amorphous Co<sub>0.9</sub>Hf<sub>0.1</sub> by DFT-r2SCAN (remark: a learned potential made the glass; some cells are partly ordered; this method failed its lab check) -> phonon thermal conductivity at 300 K 0.80 W/m-K
amorphous Si oxynitride with 95% N by r2SCAN+rVV10 (remark: a learned potential made the glass) -> mean Born effective charge of nitrogen -2.46 e, mean Born effective charge of oxygen -2.09 e, mean Born effective charge of silicon 3.31 e
amorphous Si<sub>0.36</sub>Al<sub>0.32</sub>Ti<sub>0.25</sub>P<sub>0.07</sub>O<sub>1.875</sub> by r2SCAN+rVV10 (remark: a learned potential made the glass) -> constant-volume specific heat (harmonic approximation, 500 K) 0.929 J/g·K, constant-volume specific heat (harmonic approximation, 600 K) 0.982 J/g·K
amorphous La2O3, C on O's site, mean over sites by DFT-r2SCAN (remark: the same calculation in HSE06 failed its lab check; a learned potential made the glass) -> ε(+/2-) − E<sub>v</sub> 2.65 eV